Calculated properties

rutile TiO2, vanadium substitutional on Ti, net spin 1 μB at charge 0 and 2 μB at charge -1
functional: HISS
remark: depends on the cell's size; the host also self-traps holes; such values missed their lab check
PL FWHM (0 K, hole capture, initial charge -1): 0.49 eV

β-Si3N4(0001) with surface densities of 6.0 nm⁻² for NH2 and 6.0 nm⁻² for NH, band of the antisymmetric Si-N stretch of NH bonded to two Si (one mode per cell) at the reacting site before the step Ru(dmbd)(CO)3 → Ru(dmbd)(CO)2* + CO (dmbd = 2,3-dimethylbutadiene), 1.5 nm² cell
functional: rev-vdW-DF2
remark: not checked against measurements; less sure, as it couples to atoms that were held
IR intensity per cell with the field normal to the surface: 3.4 km/mol

monoclinic ZrO2 (P2_1/c), C interstitial defect (C_i), net spin 0 μB at charge 0 and 1 μB at charge -1, in a metastable form at charge 0
functional: DD-r2SCAN
remark: one charge is never the lowest (negative U); a lower electronic state was found; the host also self-traps holes; such barriers missed their lab check, and real ones can be far lower
activation barrier for capture of a hole at charge -1, Marcus model: 1.07 eV

non-crystalline GeSe, reaction Ge-Ge + HF → Ge-F + H-Ge of one molecule with one Ge-Ge bond, at one 2.59 Å bond picked for a low transition state, with the attacked Ge bonded to 2 Se and 1 Ge, and the leaving Ge to 3 Se and 1 Ge at angles of 107°, 116° and 122° to the bond
functional: transition-state theory on r2SCAN+rVV10
remark: not checked against measurements; a learned potential made the glass; may be several orders of magnitude too high; no tunnelling or back reaction
log10 of the first-order rate constant in s⁻¹ at 25 °C for a molecule adjacent to the bond: 2.0
decadic logarithm of the rate in s⁻¹, normalised per bond, with the dissolved molecules in equilibrium with 1 bar of gas at 25 °C: -2.8

alpha-quartz SiO2 (P3_221), Al substitutional on Si paired with a Li interstitial defect (Al_Si–Li_i), charge +1, spin 1/2, about C1 symmetry, nucleus: O with 2 Si at 1.60 to 1.64 Å, 2.52 Å from the atom with the most spin
functional: r2SCAN on HSE06 geometries
remark: HSE06, which gave the structure, may spread the hole too far
¹⁷O NQCC: -4.27 MHz
net spin within the atom's Voronoi cell: 0.106 electrons

vapor-phase ligand metathesis of RhH2F4 with SiH4 giving RhH3F3 and SiH3F
functional: CCSD(T)//ωB97X-D3(BJ)
remark: not checked against measurements; a species has a lower, rearranged form; a species is a high-lying quartet, not what would really form
H(products) − H(reactants) at 298 K: -273.3 kJ/mol

cubic PtAl2 (Fm-3m), P interstitial defect (P_i), most stable site, P takes a site of Pt and pushes that atom out, P next to 8 Al, host Pt displaced off the lattice sites, P taken from P2 gas
functional: r²SCAN
remark: not checked against measurements; the lowest interstitial has a host atom off its site, which may take a high barrier to reach; in the undisturbed crystal it would dissolve less, bind to vacancies much more strongly and perhaps move faster
solution energy E_sol excluding zero-point energy: -0.91 eV
solution energy E_sol including zero-point energy: -0.89 eV

near-surface C migration away from the bulk at Al-terminated θ-CuAl2(001), 1.4 C atoms/nm², from its most stable site 2.15 to 5 Å deep to that up to 2.15 Å deep
functional: RPBE on rescaled rev-vdW-DF2 geometries
remark: not checked against measurements
overall electronic energy barrier (w/o ZPVE): 0.53 eV

GaAs, antisite As on the Ga sublattice paired with a C substitutional on As (As_Ga–C_As), in its lowest form at each charge
functional: HSE
lowest diagonal component of the elastic dipole tensor in its principal axes, for charge state -1 and a Fermi level at the valence band edge (positive if it swells the crystal): -8.3 eV
intermediate principal double-force moment of the defect (elastic dipole, positive = expansive), charge -1, Fermi level at the top of the valence band: -8.3 eV
largest principal elastic dipole component, q = -1, Fermi level referenced to and set at the VBM (positive sign for lattice dilation): -6.5 eV

Al(CH3)2Cl adsorbed on Al-terminated Al3Ta(110) precovered with 8.6 CH3O per nm², 1.4 nm² cell
functional: r2SCAN+rVV10//rev-vdW-DF2
remark: the same calculation in rev-vdW-DF2 missed its lab check on clean surfaces; an adsorbed state may be short-lived; the layer has a lower arrangement that the search missed
adsorption energy ΔE_ads (exothermic negative): -0.55 eV

3C-SiC, C vacancy (V_C), net spin 1 μB at charge +1 and 0 μB at charge 0
functional: r²SCAN
remark: such values missed their lab check
PL FWHM (0 K, hole capture, initial charge 0): 0.42 eV

amorphous mixed oxide of indium, gallium and zinc in the atomic proportions 5:1:3, In atom (with a share of the trapped electrons; neighbours O at 2.11, 2.34, 2.43 and 2.64 Å; nearest metal In at 2.97 Å; 1.62 Å from the defect) at an O vacancy holding one H (charge -1; as H on metal; the missing O was bonded to 3 In and 1 Zn; nearest metals In at 1.6 Å, In at 2.0 Å, Zn at 2.1 Å, In at 2.7 Å and In at 3.4 Å)
functional: r²SCAN
remark: a learned potential made the glass; it may ionize in a larger cell; metals trap two of the electrons, and in HSE06 such forms are almost never as stable as charge +1
increase in s-electron count within the atomic sphere relative to the same atom without the defect: 0.20

bare SnO2(110) in the rutile structure, band of the symmetric Mo-O stretch of O bonded to Mo and two Sn (one mode per cell) at the reacting site after the step MoO2Cl2 → MoO2Cl* + Cl*, 1.3 nm² cell
functional: GGA-PBEsol
remark: not checked against measurements; the product may have lower forms; rough, from few k-points
IR intensity per cell summed over both in-plane directions: 620 km/mol

alpha-Al2O3 (R-3c), Ge substitutional on Al paired with a La substitutional on Al (Ge_Al–La_Al), charge +2, spin 1/2, about C1 symmetry
functional: HSE
total net spin on aluminum atoms: -0.02 electrons
total net spin on germanium atoms: 0.00 electrons
total net spin on lanthanum atoms: 0.03 electrons
total net spin on oxygen atoms: 0.99 electrons

BCl3 on pristine cubic (zinc-blende) ZnS(110), coverage 0.82 per nm², intact
functional: r2SCAN+rVV10
min. d(Cl–Zn), adsorbate Cl to surface Zn: 2.56 Å
min. d(B–S), adsorbate B to surface S: 1.99 Å
largest-magnitude change in B-Cl bond length on adsorption (signed): 0.138 Å

monoclinic HfO2 (P21/c), Ba on Hf's site next to Ta on Hf's site, net spin 0 μB at charge -1 and 1 μB at charge -2
functional: r²SCAN
remark: the host also self-traps holes; such values missed their lab check
PL FWHM (0 K, hole capture, initial charge -2): 0.48 eV